{"formula": "Ac2 O1 Te4", "sg": "Amm2", "xc": "r2SCAN meta-GGA", "energy width ΔE of the transparent range above the lowest plasmon resonance [eV]": 0.00, "energy width of the hyperbolic regime [eV]": 2.23, "chroma C*": 46, "perceptual lightness L*": 81, "colour coordinate a*": -7, "CIELAB b*": 45}
{"formula": "Ba2 Pb1 Ra1 Te4", "sg": "Cmmm", "xc": "r2SCAN meta-GGA", "ΔE_f [eV/atom]": -1.7}
{"formula": "BeTe", "sg": "P63mc", "case": "temperature: 300", "xc": "r2SCAN+rVV10", "largest principal value of the r2SCAN BTE lattice thermal conductivity tensor at 300 K [W m⁻¹ K⁻¹]": 62.96, "average lattice thermal conductivity κ_L at 300 K without isotope scattering (Boltzmann transport equation, r2SCAN) [W m⁻¹ K⁻¹]": 110.54, "τ_4ph⁻¹/τ_tot⁻¹ for heat-carrying modes (r2SCAN-BTE, T = 300 K) [%]": 10.3, "phonon mean free path at 50% cumulative lattice thermal conductivity at 300 K (BTE, r2SCAN) [nm]": 147.0, "lattice thermal conductivity along the a axis at 300 K from the Boltzmann transport equation with r2SCAN [W m⁻¹ K⁻¹]": 62.96, "phonon thermal conductivity along b at 300 K from r²SCAN Boltzmann transport calculations [W m⁻¹ K⁻¹]": 62.96}
{"formula": "Re1 Zr8 (001) surface", "sg": "C2/m", "xc": "r2SCAN meta-GGA", "γ_surf [J/m^2]": 1.7}
{"formula": "C4 Mo2 Ti2 V1", "sg": "P-3m1", "xc": "DFT (PBEsol)", "shear modulus G [GPa]": 159, "Young's modulus of elasticity [GPa]": 403}
{"formula": "Gd1 K1 Na1 S4 Sc1", "sg": "P2/m", "case": "gap: own, wavelength: 193, period: 100, width: 30, height: 150", "xc": "Meep, on r2SCAN with the gap of VASP's r2SCAN", "extinction ratio of the wire grid at 193 nm [dB]": 32.8, "transmittance of the wire-grid polariser at a wavelength of 193 nm [%]": 28}
{"formula": "Ba1 Bi4 O15 Sn2 Ti2 (111) surface", "sg": "Cmc2_1", "xc": "r2SCAN meta-GGA", "remark": "may be polar", "γ_surf [J/m^2]": 1.0}
{"formula": "Bi1 Mn2 Te1", "sg": "P-6m2", "xc": "r2SCAN meta-GGA", "ΔE_f [eV/atom]": -0.2}
{"formula": "O24 Te7 W1", "sg": "R-3", "case": "temperature: 300", "xc": "HSE06 hybrid DFT", "lattice thermal conductivity along the c axis at 300 K (BTE, HSE06) [W m⁻¹ K⁻¹]": 49.82}
{"formula": "TiGe2O6", "sg": "P42/mnm", "xc": "HSE06 hybrid DFT", "calculated band gap [eV]": 3.3}
{"formula": "As1 Ca1 Co6 Hf6 Pt1 Sb7 Ti1", "sg": "R3m", "case": "temperature: 300", "xc": "Boltzmann equation in the hybrid HSE06", "average frequency-normalised phonon broadening at 300 K at the HSE06 level [%]": 0.5, "proportion of lattice thermal conductivity due to interband phonon tunnelling at 300 K (Boltzmann transport, HSE06) [%]": 3.08}
{"formula": "Ba2 O1 S1", "sg": "Pmmn", "xc": "r2SCAN+rVV10", "ΔE_f [eV/atom]": -2.6}